Simulation summary

Calculations on MgN6 (Fddd) with DFT (PBEsol) yield a long-wavelength index of refraction (isotropic average) of 1.501.